Crystal  Symmetry  System  Theory  Remark  Result
Y2NiAg  Amm2  on the lattice of Y2PtAg  PBEsol  -  density of states within about 0.2 eV of the Fermi level 0.707 states/eV per atom; mean Fermi velocity 3.995 10⁵ m/s
CuN4Zr3  I4/mmm, No. 139  -  r²SCAN+D3(BJ)+SOC  -  density of states within about 0.2 eV of the Fermi level 0.270 states/eV per atom
Ta4AlSi  I422  -  vdW-DF2  -  density of states within about 0.2 eV of the Fermi level 0.655 states/eV per atom
Ca2La4NPSn2  I4/mmm, No. 139  -  PBEsol  -  density of states within about 0.2 eV of the Fermi level 0.576 states/eV per atom
Hg3Pt2Sr  P6/mmm, No. 191  on the lattice of SrPt2Zn3  mBEEF  -  density of states within about 0.2 eV of the Fermi level 0.369 states/eV per atom
Al3FeMn2  P4/mmm, No. 123  +4.5% shear strain between [001] and [110]  r2SCAN  -  density of states within about 0.2 eV of the Fermi level 0.490 states/eV per atom; spin polarisation near the Fermi level -34.49 %; largest spin moment on one atom 2.767 μB; energy relative to the unstrained cell 36.62 meV/atom; shear stress 5.540 GPa
MgNiZn  Imma, No. 74  -  PBEsol  -  density of states within about 0.2 eV of the Fermi level 0.432 states/eV per atom; shear modulus (Hill average) 55.20 GPa; Young's modulus (Hill average) 141.4 GPa; Drude plasma energy (mean over directions) 5.348 eV; resistivity times mean free path, ρλ (mean over directions) 11.04 10⁻¹⁶ Ω m²; Poisson's ratio (Hill average) 0.281
AuTa2Zn  Cmm2, No. 35  -  PBEsol  -  density of states within about 0.2 eV of the Fermi level 0.579 states/eV per atom; mean Fermi velocity 4.881 10⁵ m/s; shear modulus (Hill average) 47.21 GPa; Young's modulus (Hill average) 130.1 GPa; Drude plasma energy (mean over directions) 5.378 eV; resistivity times mean free path, ρλ (mean over directions) 10.49 10⁻¹⁶ Ω m²
In2B2NSb3  P3m1  -  HSE06  -  density of states within about 0.2 eV of the Fermi level 0.124 states/eV per atom
OSc2Zr  Cmmm, No. 65  -  PBEsol  -  density of states within about 0.2 eV of the Fermi level 0.955 states/eV per atom; mean Fermi velocity 2.870 10⁵ m/s; shear modulus (Hill average) 51.09 GPa; Young's modulus (Hill average) 131.4 GPa; Drude plasma energy (mean over directions) 3.982 eV; resistivity times mean free path, ρλ (mean over directions) 10.49 10⁻¹⁶ Ω m²
GaSiZr6  Pm-3, No. 200  -  r2SCAN  -  density of states within about 0.2 eV of the Fermi level 1.176 states/eV per atom
BaAu  R-3m  on the lattice of BaIr  r2SCAN  doubtful  density of states within about 0.2 eV of the Fermi level 0.740 states/eV per atom; mean Fermi velocity 2.619 10⁵ m/s; Drude plasma energy (mean over directions) 1.765 eV; Drude plasma energy (along c) 2.095 eV
rock-salt LaO  -  -1.5% biaxial strain in the (001) plane  PBEsol  -  density of states within about 0.2 eV of the Fermi level 0.484 states/eV per atom; mean Fermi velocity 7.206 10⁵ m/s; Drude plasma energy (mean over directions) 6.836 eV; Drude plasma energy (in the basal plane) 6.878 eV; Drude plasma energy (along c) 6.751 eV; resistivity times mean free path, ρλ (mean over directions) 8.401 10⁻¹⁶ Ω m²
RhAgCu4  F-43m  -  r2SCAN  -  density of states within about 0.2 eV of the Fermi level 0.412 states/eV per atom; Drude plasma energy (mean over directions) 5.049 eV; resistivity times mean free path, ρλ (mean over directions) 11.30 10⁻¹⁶ Ω m²
Nb2TaVW2  Cmmm, No. 65  -  HSE06  -  density of states within about 0.2 eV of the Fermi level 0.795 states/eV per atom
AgAuIn2  Fm-3m, No. 225  -  HSEsol  -  density of states within about 0.2 eV of the Fermi level 0.349 states/eV per atom
A15 IrV3  -  -1.5% uniaxial strain along [001]  HSE06  -  density of states within about 0.2 eV of the Fermi level 0.342 states/eV per atom; energy relative to the unstrained cell 4.392 meV/atom; uniaxial stress, positive in tension -7.122 GPa
NSnY2  R-3m, No. 166  -  r2SCAN  -  density of states within about 0.2 eV of the Fermi level 0.266 states/eV per atom; mean Fermi velocity 6.074 10⁵ m/s; Drude plasma energy (mean over directions) 3.872 eV; Drude plasma energy (in the basal plane) 4.488 eV; resistivity times mean free path, ρλ (mean over directions) 22.69 10⁻¹⁶ Ω m²; resistivity times mean free path, ρλ (in the basal plane) 17.37 10⁻¹⁶ Ω m²
Ca2MgPd2  Immm  +2.4% biaxial strain in the (001) plane  r2SCAN  -  density of states within about 0.2 eV of the Fermi level 0.406 states/eV per atom; energy relative to the unstrained cell 8.987 meV/atom; mean in-plane stress, positive in tension 2.592 GPa
Al3Ni2Rh  P-3m1, No. 164  -  HSE03  -  density of states within about 0.2 eV of the Fermi level 0.440 states/eV per atom
Y2LaSi6  P6/mmm  -  AM05+SOC  doubtful  density of states within about 0.2 eV of the Fermi level 0.541 states/eV per atom
Mo6PtAg  Pm-3  -  HSE06  -  density of states within about 0.2 eV of the Fermi level 0.580 states/eV per atom
Ba2In3Mg  Cm, No. 8  at 1 GPa  HSE06  -  density of states within about 0.2 eV of the Fermi level 0.412 states/eV per atom
CN3TaTi3  P4/mmm, No. 123  -  WC  -  density of states within about 0.2 eV of the Fermi level 0.385 states/eV per atom